{"compound": "YAlN2", "space_group": "R3m", "method": "GGA-PBEsol", "hole mass (harmonic mean over directions) [m_e]": 2.305}